According to DFT-PBEsol, phase III KNO3 (remark: doubtful) has a hole effective mass (harmonic mean over directions) of 3.385 m0.
At the mBEEF level, SnSi5 in #156 shows a hole effective mass (harmonic mean over directions) of 0.211 m0.
At the DFT-r2SCAN level, Na2TeBr4I2 in I4/m (remark: doubtful) shows a hole effective mass (harmonic mean over directions) of 0.290 m0.
At the mBJ level, MgLa2HfO6 in R-3 shows a hole effective mass (harmonic mean over directions) of 1.299 m0.
According to rVV10, ZrSn2SSe5 in #156 (remark: doubtful: the gap is so narrow that the bands may be inverted) has a hole effective mass (harmonic mean over directions) of 0.528 m0.
According to DFT-r2SCAN, Ga2AlB2P5 in Cm has a hole effective mass (harmonic mean over directions) of 0.385 m0.
At the DFT-PBEsol level, Sr3Sc2O5Se in P4/mmm (remark: doubtful) shows a hole effective mass (harmonic mean over directions) of 0.979 m0.
At the HLE16 level, InGa5Al2As8 in #160 shows a hole effective mass (harmonic mean over directions) of 0.238 m0.
According to DFT-r2SCAN, Mg2LiTlSe4 in #8 has a hole effective mass (harmonic mean over directions) of 0.492 m0.
At the DFT-PBEsol level, Au2Al2Se3S in P1 shows a hole effective mass (harmonic mean over directions) of 0.396 m0, a G_VRH of 28.99 GPa, a Young's modulus (Voigt–Reuss–Hill average) of 76.32 GPa, an ω_max(Γ) of the simulation cell of 408.7 cm^-1, a formation energy referenced to the C2/c phases of AuAlS2 and AuAlSe2 of 6.992 meV per atom and a Hill-averaged Poisson ratio of 0.316.
According to optB88-vdW, H2InBr5 in #1 has a hole effective mass (harmonic mean over directions) of 1.182 m0.
According to DFT-HSE06, Ag2LiAsTe2Se2 in C2 has a hole effective mass (harmonic mean over directions) of 0.338 m0 and a formation energy referenced to the I-4 phases of Ag2LiAsSe4 and Ag2LiAsTe4 of 8.409 meV per atom.
At the MS1 level, PbCd3Se2S2 in #5 (remark: doubtful) shows a hole effective mass (harmonic mean over directions) of 1.044 m0.
According to OFR2, LiZn2AlSe4 in #82 has a hole effective mass (harmonic mean over directions) of 0.467 m0.
At the TASK level, PbHgS2 in #164 shows a hole effective mass (harmonic mean over directions) of 0.569 m0.
At the DFT-HSE06 level, Rb3KH4 in Pm-3m shows a hole effective mass (harmonic mean over directions) of 0.916 m0, a G_VRH of 9.32 GPa, a Young's modulus (Voigt–Reuss–Hill average) of 22.37 GPa, an elastic stiffness c11 of 26.67 GPa, an elastic stiffness c12 of 5.34 GPa and an elastic stiffness c44 of 8.51 GPa.
At the DFT-PBEsol level, BaZn2P2 in #164 shows a hole effective mass (harmonic mean over directions) of 0.214 m0.
According to DFT-PBEsol, LiLu2NbO6 in #146 (remark: doubtful) has a hole effective mass (harmonic mean over directions) of 2.142 m0.
According to TASK, Li2ZnSnS2Se2 in C2 (remark: doubtful) has a hole effective mass (harmonic mean over directions) of 0.694 m0.
At the r2SCAN+rVV10 level, CaSn2Br6 in R-3m shows a hole effective mass (harmonic mean over directions) of 1.947 m0.
According to DFT-r2SCAN, Ba3Sr3B2P2O6 in P-6m2 (remark: doubtful) has a hole effective mass (harmonic mean over directions) of 1.000 m0.
According to mBJ, Ca6Se3TeS2 in #12 has a hole effective mass (harmonic mean over directions) of 0.560 m0.
At the LDA+SOC level, MgSiPSb in #24 shows a hole effective mass (harmonic mean over directions) of 0.218 m0.
At the r2SCAN+D3(BJ)-ATM level, CdHgZn2S4 in #160 shows a hole effective mass (harmonic mean over directions) of 0.417 m0.